Calculated properties

crystal & symmetry & theory & m* of holes parallel to the (001) plane [m_e] & hole effective mass along the c axis [m_e] \\
\hline
ThPaSbN₂ & I4mm, no. 107 & r2SCAN & 0.28 & 1.6 \\